Computed values

1. Co(PF3)4 adsorbed on Co/Si-terminated CoSi2(110): optB88-vdW//rev-vdW-DF2 (remark: the same calculation in rev-vdW-DF2 missed its lab check; some starts fell apart, so it may be short-lived) energy of formation from Co(s), HF(g), PH₃(g) and H₂(g) -8.41 eV
2. Si(110) with all top-layer Si atoms singly H-terminated, reaction Si-H* + InMe3 → Si-InMe2* + CH4 (ligand exchange on a hydrogen-ended surface), slab area 1.25 nm² per cell: transition-state theory on rev-vdW-DF2//r²SCAN+rVV10 (remark: not checked against measurements) log10 of the barrier-crossing rate in s⁻¹ per vacant site from the gas phase at 100 °C and 1 Torr -10.3, log10 of the barrier-crossing rate in s⁻¹ per vacant site from the gas phase at 200 °C and 1 Torr -8.1, log10 of the barrier-crossing rate in s⁻¹ per vacant site from the gas phase at 300 °C and 1 Torr -6.7, log10 of the barrier-crossing rate in s⁻¹ per vacant site from the gas phase at 400 °C and 1 Torr -5.6, log10(kf/s⁻¹) at 100 °C starting from the adsorbed pre-reaction complex -3.2, log10(kf/s⁻¹) at 200 °C starting from the adsorbed pre-reaction complex 0.1
3. homogeneous gas-phase protolytic reaction between WOF₃I and HI producing WOF₂I₂ and HF: PW6B95-D3(BJ)//ωB97X-D3(BJ) (remark: the same calculation in ωB97M-V missed its lab check on activation energies) enthalpy barrier at 298 K with respect to the free reactants on the singlet potential energy surface 47.2 kJ/mol
4. β-Si3N4(10-10) with 4.5 NH2 and 4.5 NH per nm², band of the antisymmetric N-H stretch of hydrogen-bonded NH2 bonded to Si (one mode per cell) at the reacting site after the step N-H* + HfCl4 → N-HfCl3* + HCl, 1.3 nm² cell: rev-vdW-DF2 (remark: such values missed their lab check in r2SCAN+rVV10; the product may have lower forms) harmonic wavenumber 3426 cm-1
5. fcc Cu Σ9 (114)[1-10] symmetrical tilt grain boundary containing Ru, number of solute atoms per unit GB area = 0.92 nm⁻²: PBEsol (remark: the same calculation in r2SCAN missed its lab check; a lower structure may exist) segregation energy at the most stable site, relative to the most stable site in bulk Cu (negative = bound) -0.22 eV
6. chlorine-passivated Si₀.₅Ge₀.₅(100)-2×1 surface with a single Cl bonded to every dimer atom, etch step (*Si)SiCl3 → *SiCl + SiCl2(g) (SiCl2 leaving; once the site has reacted with 2 Cl2), at the Si that loses its 2.06 Å and 2.46 Å bonds, starting from Cl at 2.05, 2.05, 2.06 Å and Si at 2.46 Å, 1.22 nm² surface cell: HSE06-D3(BJ)//r²SCAN+rVV10 (remark: includes the strain of a crowded layer; its k-points omit Γ, so the gap may be too wide; may include the relief of strain in an etched pit; one random arrangement of the alloy) calculated HOMO–LUMO gap of the thin slab after the step (including surface states, any gaseous product removed) 2.03 eV, top of the slab's occupied states relative to vacuum at the end of the step, with any evolved gas removed -6.67 eV, vacuum-aligned lowest unoccupied level of the product slab, free of gaseous products -4.64 eV
7. INT3 species formed when aqueous OH⁻ cleaves the Si-N bond of the silicon nitride cluster model SiF₃-NHSiH₃, 6 further explicit waters, etchant at 1 mol/L, associative path; at this point: adduct: B3LYP-D4/C-PCM length of the Si–N bond to the leaving group 2.009 angstrom
8. Ga DB (As_2O back-bonded) near Al₂O₃/In₀.₅Ga₀.₅As(001) with cation termination, 0.5 Å into the In0.5Ga0.5As from interface 2, the lower cation-terminated (001) face of In0.5Ga0.5As against Al2O3, total charge 0, reaction: Ga• + HCl → Ga-Cl + H: r²SCAN+rVV10 (remark: one path at one site in one model; the dangling bond's spin starts on another atom; not checked against measurements) reaction energy from isolated reactants to isolated products 0.29 eV
9. oxygen interstitial close to the amorphous HfO₂/amorphous SiO₂ interface, host a-SiO₂, depth from interface 1: 4.0 Å, bonded neighbors: 2 O at q = +2, 3 Hf at q = -2: HSE06 (remark: one site in one model; its depth differs with its charge; this method missed its lab check) (+2/+1) charge transition level above the VBM of amorphous HfO₂ 0.82 eV, energy from the +2/+1 transition level up to the amorphous HfO₂ CBM 4.73 eV, (+2/+1) charge transition level above the VBM of amorphous SiO₂ 1.61 eV, energy from the +2/+1 transition level up to the amorphous SiO₂ CBM 5.86 eV
10. CH₃CH* dissociating to CH₃* + CH* on Al/Cu-terminated η2 CuAl(001) in the b < c < a axis convention: r²SCAN+rVV10//rev-vdW-DF2 (remark: the same calculation in rev-vdW-DF2 missed its lab check) transition-state energy relative to the adsorbed reactant 1.91 eV
11. GaN(0001) with 0.75 ML F (relative to top-layer Ga) and 5.7 HF nm⁻² adsorbed, 1.05 nm^2 surface supercell: HSE06//r²SCAN+rVV10 (remark: a rebuilt layer, which a real surface needn't reach; the polar slab has an unscreened field) HOMO level of the slab's upper half relative to vacuum -8.51 eV, conduction band minimum of the slab's upper half relative to vacuum -4.28 eV
12. organosilicate glass (SiCOH) with one methyl group to each Si (modelled as Si22C22O33H66), reaction Si-O + H2S → Si-SH + H-O of one molecule with one Si-O bond, at one 1.63 Å bond picked for a low transition state, with the attacked Si bonded to 3 O and 1 C, and the leaving O to 2 Si at an angle of 132° to the bond: PBE0-D3(BJ) on r²SCAN+rVV10 geometries (remark: barely checked against measurements; the glass is a bond-switching model; probably about 0.2 eV too low, to judge by coupled cluster on molecules) TS energy (relative to the isolated molecule and bare glass) 1.33 eV, barrier height from the molecule's lowest-energy configuration adjacent to the bond 1.75 eV
13. 2H-MoTe₂, Crᵢ, chemical potentials referenced to the elemental phases: HSE06 (remark: a lower state may be missing; a hybrid suits this metal reservoir poorly; not checked against measurements) defect formation energy E^f for a mid-gap Fermi level 1.59 eV, defect charge state q (EF at midgap) 0.00 e, formation energy in the +2 charge state with the Fermi level at the valence band maximum 0.52 eV, formation energy in the 0 charge state with the Fermi level at the valence band maximum 1.59 eV, formation energy in the -1 charge state with the Fermi level at the valence band maximum 2.42 eV
14. Si-N bond breaking in silicon oxynitride (modeled by the cluster Si(OSiH₃)₂(NH₂)-NHSiH₃) by H2O with assistance from NH₃ in aqueous solution, 1 M etchant, 3 more waters treated explicitly, associative channel, distinct from the lowest-lying path found: ωB97M-V/C-PCM//B3LYP-D4 (remark: this method missed its lab check; ωB97M-V's Si-N barriers are far below those from measured etch rates) activation free energy at 25 °C (largest rise from the reactants or any earlier minimum) 63.0 kJ/mol
15. cubic InP (F-43m), In_P, charge +1, spin 3/2, about Td symmetry, nucleus: P with 4 In at 2.55 to 2.56 Å, 8.38 Å from the atom with the most spin, mean of 12 alike: r²SCAN on HSE06 geometries (remark: the isotropic part lacks core polarization) ³¹P Fermi contact hyperfine constant 8.17 MHz, dipolar ³¹P hyperfine coupling T (A∥ = A_iso + 2T) 1.90 MHz
16. α-cristobalite SiO₂(101) terminated by 4.9 non-geminal single silanol groups per nm², reaction O-Ni(C5H5)* + HCOOH → O-Ni(O2CH)* + CpH (co-reactant's ligand exchange; following O-H* + NiCp2 → O-Ni(C5H5)* + CpH; the grafted Ni is bonded to one O of the surface), periodic surface cell, 1.63 nm²: RPBE//r²SCAN+rVV10 (remark: r2SCAN+rVV10 missed its lab check on barriers; a barrierless path may exist; a higher saddle may lie on the way; a spin crossing wasn't calculated; the path ends above the lowest product, and the step's own rise may be far lower) overall energy barrier including desorption (largest rise from any state to a later one) 0.86 eV